C on Si's site near the interface of SiO2 on 4H-SiC(1-100), 2.7 Å into the amorphous SiO2 from interface 1, at a site bonded to 4 O by TASK (remark: one site in one model; shallow levels aren't counted) => q (stable for all EF in the 4H-SiC gap) 0.00 e